{"compound": "OCH3-terminated α-cristobalite SiO2(101) (4.9 OCH3/nm²)", "system": "reaction OMe* + aniline → NHPh* + MeOH, 1.63 nm² supercell", "method": "ωB97M-V//r2SCAN+rVV10", "remark": "not checked against measurements", "reaction energy (from the separated reactants to the adsorbed products) [eV]": -0.21, "reaction energy (from the separated reactants to the separated products) [eV]": 0.18, "desorption energy of the gaseous product [eV]": 0.40}